Computed values

tetragonal La2Au3GaAl4 in P-4m2, tetragonal
functional: r²SCAN
resistivity temperature coefficient α at 300 K: 0.36 % per K
volume resistivity at 77 K: 3.5 μΩ cm
8 nm wire resistivity at 300 K along the best of three axes: 30 μΩ cm
electronic mean free path λ at T = 300 K weighted by contribution to the current: 8.4 nm
transport relaxation time τtr (Drude model, 300 K): 11 fs
electronic thermal conductivity κe at 300 K estimated using the Wiedemann-Franz law: 38 W/(m K)

orthorhombic HfTi3N4 in Cmmm, orthorhombic
functional: PBEsol + spin-orbit coupling
resistivity temperature coefficient α at 300 K: 0.43 % per K
volume resistivity at 77 K: 1.5 μΩ cm
8 nm wire resistivity at 300 K along the best of three axes: 22 μΩ cm
electronic mean free path λ at T = 300 K weighted by contribution to the current: 4.0 nm
transport relaxation time τtr (Drude model, 300 K): 5.5 fs
electronic thermal conductivity κe at 300 K estimated using the Wiedemann-Franz law: 41 W/(m K)

orthorhombic LiLaGe2 in Pnma, orthorhombic
functional: r²SCAN
resistivity temperature coefficient α at 300 K: 0.36 % per K
volume resistivity at 77 K: 14 μΩ cm
8 nm wire resistivity at 300 K along the best of three axes: 72 μΩ cm
electronic mean free path λ at T = 300 K weighted by contribution to the current: 5.9 nm
transport relaxation time τtr (Drude model, 300 K): 14 fs
electronic thermal conductivity κe at 300 K estimated using the Wiedemann-Franz law: 8.8 W/(m K)

tetragonal Ta5Sb4 in I4/m, tetragonal
functional: PBEsol + spin-orbit coupling
resistivity temperature coefficient α at 300 K: 0.35 % per K
volume resistivity at 77 K: 9.4 μΩ cm
8 nm wire resistivity at 300 K along the best of three axes: 66 μΩ cm
electronic mean free path λ at T = 300 K weighted by contribution to the current: 6.2 nm
transport relaxation time τtr (Drude model, 300 K): 15 fs
electronic thermal conductivity κe at 300 K estimated using the Wiedemann-Franz law: 14 W/(m K)

Zr2AlC in R-3m
functional: r²SCAN
resistivity temperature coefficient α at 300 K: 0.38 % per K
volume resistivity at 77 K: 3.8 μΩ cm
8 nm wire resistivity at 300 K along the best of three axes: 29 μΩ cm
electronic mean free path λ at T = 300 K weighted by contribution to the current: 8.4 nm
transport relaxation time τtr (Drude model, 300 K): 13 fs
electronic thermal conductivity κe at 300 K estimated using the Wiedemann-Franz law: 30 W/(m K)

orthorhombic NaBa2O in Cmme, orthorhombic
functional: r²SCAN
resistivity temperature coefficient α at 300 K: 0.35 % per K
volume resistivity at 77 K: 5.4 μΩ cm
8 nm wire resistivity at 300 K along the best of three axes: 39 μΩ cm
electronic mean free path λ at T = 300 K weighted by contribution to the current: 16 nm
transport relaxation time τtr (Drude model, 300 K): 33 fs
electronic thermal conductivity κe at 300 K estimated using the Wiedemann-Franz law: 28 W/(m K)

hexagonal Nb3S4 in P6_3/m, hexagonal
functional: r²SCAN
resistivity temperature coefficient α at 300 K: 0.37 % per K
volume resistivity at 77 K: 57 μΩ cm
8 nm wire resistivity at 300 K along the best of three axes: 180 μΩ cm
electronic mean free path λ at T = 300 K weighted by contribution to the current: 1.3 nm
transport relaxation time τtr (Drude model, 300 K): 4.4 fs
electronic thermal conductivity κe at 300 K estimated using the Wiedemann-Franz law: 1.9 W/(m K)

hexagonal ZrAuGa in P-6m2, hexagonal
functional: PBEsol + spin-orbit coupling
resistivity temperature coefficient α at 300 K: 0.35 % per K
volume resistivity at 77 K: 9.5 μΩ cm
8 nm wire resistivity at 300 K along the best of three axes: 89 μΩ cm
electronic mean free path λ at T = 300 K weighted by contribution to the current: 9.6 nm
transport relaxation time τtr (Drude model, 300 K): 16 fs
electronic thermal conductivity κe at 300 K estimated using the Wiedemann-Franz law: 14 W/(m K)

tetragonal Pd5SnP in P4/mmm, tetragonal
functional: r²SCAN
resistivity temperature coefficient α at 300 K: 0.36 % per K
volume resistivity at 77 K: 3.7 μΩ cm
8 nm wire resistivity at 300 K along the best of three axes: 36 μΩ cm
electronic mean free path λ at T = 300 K weighted by contribution to the current: 8.5 nm
transport relaxation time τtr (Drude model, 300 K): 11 fs
electronic thermal conductivity κe at 300 K estimated using the Wiedemann-Franz law: 36 W/(m K)

tetragonal YAg2Si2 in I4/mmm, tetragonal
functional: r²SCAN
resistivity temperature coefficient α at 300 K: 0.37 % per K
volume resistivity at 77 K: 1.7 μΩ cm
8 nm wire resistivity at 300 K along the best of three axes: 38 μΩ cm
electronic mean free path λ at T = 300 K weighted by contribution to the current: 19 nm
transport relaxation time τtr (Drude model, 300 K): 21 fs
electronic thermal conductivity κe at 300 K estimated using the Wiedemann-Franz law: 62 W/(m K)

Zr2CuSb3 in P-4m2
functional: r²SCAN
resistivity temperature coefficient α at 300 K: 0.35 % per K
volume resistivity at 77 K: 7.2 μΩ cm
8 nm wire resistivity at 300 K along the best of three axes: 51 μΩ cm
electronic mean free path λ at T = 300 K weighted by contribution to the current: 5.9 nm
transport relaxation time τtr (Drude model, 300 K): 9.7 fs
electronic thermal conductivity κe at 300 K estimated using the Wiedemann-Franz law: 18 W/(m K)

damiaoite (PtIn2)
functional: r²SCAN
resistivity temperature coefficient α at 300 K: 0.35 % per K
volume resistivity at 77 K: 1.2 μΩ cm
8 nm wire resistivity at 300 K along the best of three axes: 17 μΩ cm
electronic mean free path λ at T = 300 K weighted by contribution to the current: 17 nm
transport relaxation time τtr (Drude model, 300 K): 13 fs
electronic thermal conductivity κe at 300 K estimated using the Wiedemann-Franz law: 130 W/(m K)

tetragonal LaPtGe in I4_1md, tetragonal
functional: PBEsol + spin-orbit coupling
resistivity temperature coefficient α at 300 K: 0.34 % per K
volume resistivity at 77 K: 28 μΩ cm
8 nm wire resistivity at 300 K along the best of three axes: 140 μΩ cm
electronic mean free path λ at T = 300 K weighted by contribution to the current: 2.0 nm
transport relaxation time τtr (Drude model, 300 K): 4.5 fs
electronic thermal conductivity κe at 300 K estimated using the Wiedemann-Franz law: 5.7 W/(m K)

A15 Mo3Al in Pm-3n, cubic
functional: r²SCAN
resistivity temperature coefficient α at 300 K: 0.39 % per K
volume resistivity at 77 K: 2.2 μΩ cm
8 nm wire resistivity at 300 K along the best of three axes: 45 μΩ cm
electronic mean free path λ at T = 300 K weighted by contribution to the current: 7.3 nm
transport relaxation time τtr (Drude model, 300 K): 13 fs
electronic thermal conductivity κe at 300 K estimated using the Wiedemann-Franz law: 34 W/(m K)

Sc5SiSe4 in I4/m
functional: r²SCAN
resistivity temperature coefficient α at 300 K: 0.37 % per K
volume resistivity at 77 K: 3.6 μΩ cm
8 nm wire resistivity at 300 K along the best of three axes: 31 μΩ cm
electronic mean free path λ at T = 300 K weighted by contribution to the current: 6.0 nm
transport relaxation time τtr (Drude model, 300 K): 11 fs
electronic thermal conductivity κe at 300 K estimated using the Wiedemann-Franz law: 26 W/(m K)

hexagonal TbNi4B in P6/mmm, hexagonal
functional: r²SCAN
resistivity temperature coefficient α at 300 K: 0.38 % per K
volume resistivity at 77 K: 2.7 μΩ cm
8 nm wire resistivity at 300 K along the best of three axes: 16 μΩ cm
electronic mean free path λ at T = 300 K weighted by contribution to the current: 9.4 nm
transport relaxation time τtr (Drude model, 300 K): 20 fs
electronic thermal conductivity κe at 300 K estimated using the Wiedemann-Franz law: 40 W/(m K)

orthorhombic TiNiAs in Pnma, orthorhombic
functional: r²SCAN
resistivity temperature coefficient α at 300 K: 0.37 % per K
volume resistivity at 77 K: 14 μΩ cm
8 nm wire resistivity at 300 K along the best of three axes: 89 μΩ cm
electronic mean free path λ at T = 300 K weighted by contribution to the current: 2.3 nm
transport relaxation time τtr (Drude model, 300 K): 11 fs
electronic thermal conductivity κe at 300 K estimated using the Wiedemann-Franz law: 7.4 W/(m K)

D03 Ta3W
functional: r²SCAN
resistivity temperature coefficient α at 300 K: 0.35 % per K
volume resistivity at 77 K: 1.8 μΩ cm
8 nm wire resistivity at 300 K along the best of three axes: 17 μΩ cm
electronic mean free path λ at T = 300 K weighted by contribution to the current: 5.4 nm
transport relaxation time τtr (Drude model, 300 K): 6.7 fs
electronic thermal conductivity κe at 300 K estimated using the Wiedemann-Franz law: 71 W/(m K)

tetragonal Ir2ZnB2 in I4/mmm, tetragonal
functional: PBEsol + spin-orbit coupling
resistivity temperature coefficient α at 300 K: 0.40 % per K
volume resistivity at 77 K: 2.4 μΩ cm
8 nm wire resistivity at 300 K along the best of three axes: 33 μΩ cm
electronic mean free path λ at T = 300 K weighted by contribution to the current: 31 nm
transport relaxation time τtr (Drude model, 300 K): 55 fs
electronic thermal conductivity κe at 300 K estimated using the Wiedemann-Franz law: 50 W/(m K)

tetragonal Pt2Ge in I4/mmm, tetragonal
functional: r²SCAN
resistivity temperature coefficient α at 300 K: 0.35 % per K
volume resistivity at 77 K: 1.2 μΩ cm
8 nm wire resistivity at 300 K along the best of three axes: 13 μΩ cm
electronic mean free path λ at T = 300 K weighted by contribution to the current: 24 nm
transport relaxation time τtr (Drude model, 300 K): 16 fs
electronic thermal conductivity κe at 300 K estimated using the Wiedemann-Franz law: 120 W/(m K)

δ-YH2 in Fm-3m
functional: r²SCAN
resistivity temperature coefficient α at 300 K: 0.41 % per K
volume resistivity at 77 K: 2.1 μΩ cm
8 nm wire resistivity at 300 K along the best of three axes: 27 μΩ cm
electronic mean free path λ at T = 300 K weighted by contribution to the current: 9.6 nm
transport relaxation time τtr (Drude model, 300 K): 14 fs
electronic thermal conductivity κe at 300 K estimated using the Wiedemann-Franz law: 46 W/(m K)

orthorhombic NdCoAl4 in Pmma, orthorhombic
functional: r²SCAN
resistivity temperature coefficient α at 300 K: 0.37 % per K
volume resistivity at 77 K: 9.1 μΩ cm
8 nm wire resistivity at 300 K along the best of three axes: 110 μΩ cm
electronic mean free path λ at T = 300 K weighted by contribution to the current: 12 nm
transport relaxation time τtr (Drude model, 300 K): 20 fs
electronic thermal conductivity κe at 300 K estimated using the Wiedemann-Franz law: 11 W/(m K)

Heusler MgNi2In in Fm-3m, cubic
functional: r²SCAN
resistivity temperature coefficient α at 300 K: 0.35 % per K
volume resistivity at 77 K: 1.1 μΩ cm
8 nm wire resistivity at 300 K along the best of three axes: 17 μΩ cm
electronic mean free path λ at T = 300 K weighted by contribution to the current: 16 nm
transport relaxation time τtr (Drude model, 300 K): 18 fs
electronic thermal conductivity κe at 300 K estimated using the Wiedemann-Franz law: 120 W/(m K)

cubic Nb6AlTe in Pm-3, cubic
functional: r²SCAN
resistivity temperature coefficient α at 300 K: 0.37 % per K
volume resistivity at 77 K: 26 μΩ cm
8 nm wire resistivity at 300 K along the best of three axes: 200 μΩ cm
electronic mean free path λ at T = 300 K weighted by contribution to the current: 1.0 nm
transport relaxation time τtr (Drude model, 300 K): 3.1 fs
electronic thermal conductivity κe at 300 K estimated using the Wiedemann-Franz law: 4.0 W/(m K)

tetragonal Y2Pt2In in P4/mbm, tetragonal
functional: PBEsol + spin-orbit coupling
resistivity temperature coefficient α at 300 K: 0.34 % per K
volume resistivity at 77 K: 9.7 μΩ cm
8 nm wire resistivity at 300 K along the best of three axes: 45 μΩ cm
electronic mean free path λ at T = 300 K weighted by contribution to the current: 4.0 nm
transport relaxation time τtr (Drude model, 300 K): 7.2 fs
electronic thermal conductivity κe at 300 K estimated using the Wiedemann-Franz law: 16 W/(m K)

Sc5Rh4Si10 in P4/mbm
functional: PBEsol
resistivity temperature coefficient α at 300 K: 0.36 % per K
volume resistivity at 77 K: 16 μΩ cm
8 nm wire resistivity at 300 K along the best of three axes: 53 μΩ cm
electronic mean free path λ at T = 300 K weighted by contribution to the current: 2.6 nm
transport relaxation time τtr (Drude model, 300 K): 5.8 fs
electronic thermal conductivity κe at 300 K estimated using the Wiedemann-Franz law: 7.7 W/(m K)

tetragonal Ti4N5 in I4/m, tetragonal
functional: r²SCAN
resistivity temperature coefficient α at 300 K: 0.41 % per K
volume resistivity at 77 K: 10 μΩ cm
8 nm wire resistivity at 300 K along the best of three axes: 80 μΩ cm
electronic mean free path λ at T = 300 K weighted by contribution to the current: 2.9 nm
transport relaxation time τtr (Drude model, 300 K): 5.1 fs
electronic thermal conductivity κe at 300 K estimated using the Wiedemann-Franz law: 9.6 W/(m K)

tetragonal GeP in I4mm
functional: r²SCAN
resistivity temperature coefficient α at 300 K: 0.39 % per K
volume resistivity at 77 K: 0.68 μΩ cm
8 nm wire resistivity at 300 K along the best of three axes: 15 μΩ cm
electronic mean free path λ at T = 300 K weighted by contribution to the current: 18 nm
transport relaxation time τtr (Drude model, 300 K): 11 fs
electronic thermal conductivity κe at 300 K estimated using the Wiedemann-Franz law: 110 W/(m K)

InTe in Fm-3m
functional: r²SCAN
resistivity temperature coefficient α at 300 K: 0.34 % per K
volume resistivity at 77 K: 5.5 μΩ cm
8 nm wire resistivity at 300 K along the best of three axes: 35 μΩ cm
electronic mean free path λ at T = 300 K weighted by contribution to the current: 5.3 nm
transport relaxation time τtr (Drude model, 300 K): 4.5 fs
electronic thermal conductivity κe at 300 K estimated using the Wiedemann-Franz law: 30 W/(m K)

hexagonal LaRhIn in P-62m, hexagonal
functional: r²SCAN
resistivity temperature coefficient α at 300 K: 0.34 % per K
volume resistivity at 77 K: 21 μΩ cm
8 nm wire resistivity at 300 K along the best of three axes: 78 μΩ cm
electronic mean free path λ at T = 300 K weighted by contribution to the current: 2.2 nm
transport relaxation time τtr (Drude model, 300 K): 4.9 fs
electronic thermal conductivity κe at 300 K estimated using the Wiedemann-Franz law: 7.7 W/(m K)

CrB-type VB in Cmcm
functional: r²SCAN
resistivity temperature coefficient α at 300 K: 0.49 % per K
volume resistivity at 77 K: 0.36 μΩ cm
8 nm wire resistivity at 300 K along the best of three axes: 22 μΩ cm
electronic mean free path λ at T = 300 K weighted by contribution to the current: 15 nm
transport relaxation time τtr (Drude model, 300 K): 28 fs
electronic thermal conductivity κe at 300 K estimated using the Wiedemann-Franz law: 73 W/(m K)

HoRh in Pm-3m
functional: r²SCAN
resistivity temperature coefficient α at 300 K: 0.34 % per K
volume resistivity at 77 K: 1.3 μΩ cm
8 nm wire resistivity at 300 K along the best of three axes: 19 μΩ cm
electronic mean free path λ at T = 300 K weighted by contribution to the current: 26 nm
transport relaxation time τtr (Drude model, 300 K): 37 fs
electronic thermal conductivity κe at 300 K estimated using the Wiedemann-Franz law: 120 W/(m K)